Y4Sb2PSe (space group P2/m) by r2SCAN+rVV10 -> interband ε2 (3 eV) 10, interband ε2 (5 eV) 8.5